Calculated properties

diffusion of the interstitial O in bulk MnP-type NiSi by r2SCAN (remark: not checked against measurements; some host atoms leave their sites in the lowest form) => migration energy 0.56 eV
diffusion of the interstitial N in bulk C54 TiSi2 by RPBE (remark: the same calculation in r2SCAN missed its lab check) => migration energy 0.82 eV
molybdenum monocarbide (P-6m2), vacancy-assisted yttrium migration, on Mo's site, paired with a vacancy of Mo by PBEsol on r²SCAN geometries (remark: not checked against measurements; activation energies built on it missed their lab check) => migration energy in the (001) plane 3.78 eV, upper bound on the migration barrier for three-dimensional diffusion 3.88 eV, highest saddle-point energy for solute jumps, relative to the most stable solute–vacancy pair 1.29 eV
V2N (P-31m), Li migration by the vacancy mechanism, on V's site, paired with a vacancy of V by r2SCAN (remark: not checked against measurements; a structure wasn't relaxed in its final electronic state; activation energies built on it missed their lab check) => migration energy in the (001) plane 2.94 eV, upper bound on the migration barrier for three-dimensional diffusion 3.04 eV, highest saddle-point energy for solute jumps, relative to the most stable solute–vacancy pair 1.49 eV
iridium oxide (P42/mnm), migration of the sodium interstitial by PBEsol on r²SCAN geometries (remark: not checked against measurements) => activation energy for migration in the [001] direction 0.22 eV, upper bound on the migration barrier for three-dimensional diffusion 3.19 eV, formation energy of the highest transition state for Na migration, referenced to bulk Na 1.75 eV
hafnium carbide (Fm-3m), vacancy-assisted zinc migration, on C's site, paired with a vacancy of C by r2SCAN (remark: not checked against measurements; activation energies built on it missed their lab check) => migration barrier in all three dimensions 3.80 eV, highest saddle-point energy for solute jumps, relative to the most stable solute–vacancy pair 1.90 eV
tantalum hemicarbide (P-3m1), migration of the rhodium interstitial by optB86b-vdW on r²SCAN geometries (remark: not checked against measurements) => migration energy in the (001) plane 3.39 eV, upper bound on the migration barrier for three-dimensional diffusion 3.71 eV, formation energy of the highest transition state for Rh migration, referenced to bulk Rh 8.30 eV
diffusion of the interstitial B along the Σ11 (113)[1-10] symmetric tilt grain boundary in fluorite NiSi2 by PBEsol (remark: not checked against measurements; a path might leave an antisite behind; some host atoms leave their sites in the lowest form) => energy barrier to migration along [1-10] 1.27 eV, lowest activation energy for migration along the boundary minus that in the bulk 1.20 eV, migration barrier in the easiest direction minus the bulk's, plus the segregation energy -1.96 eV
molybdenum (Im-3m), vacancy-assisted potassium migration, on Mo's site, paired with a vacancy of Mo by r2SCAN (remark: not checked against measurements) => migration barrier in all three dimensions 2.12 eV, highest saddle-point energy for solute jumps, relative to the most stable solute–vacancy pair 2.12 eV, solute–vacancy binding enthalpy at 0 K (positive when the pair is bound) 1.32 eV
rhodium silicide (Pnma), vacancy-assisted tantalum migration, on Rh's site, paired with a vacancy of Rh, axes b < a < c by RPBE on r²SCAN geometries (remark: not checked against measurements; an upper bound; activation energies built on it missed their lab check) => activation energy for migration in the [010] direction 2.59 eV, upper estimate of the hopping barrier for two-dimensional migration within the (001) plane 2.76 eV, upper bound on the migration barrier for three-dimensional diffusion 3.04 eV, highest saddle-point energy for solute jumps, relative to the most stable solute–vacancy pair 1.95 eV
trimolybdenum silicide (Pm-3n), vacancy-assisted zinc migration, on Mo's site, paired with a vacancy of Mo by optB86b-vdW on r²SCAN geometries (remark: not checked against measurements; an upper bound; activation energies built on it missed their lab check) => migration barrier in all three dimensions 2.39 eV, highest saddle-point energy for solute jumps, relative to the most stable solute–vacancy pair 1.04 eV
titanium carbide (Fm-3m), vacancy-assisted iridium migration, on Ti's site, paired with a vacancy of Ti by PBEsol on r²SCAN geometries (remark: not checked against measurements; activation energies built on it missed their lab check) => migration barrier in all three dimensions 7.09 eV, highest saddle-point energy for solute jumps, relative to the most stable solute–vacancy pair 7.09 eV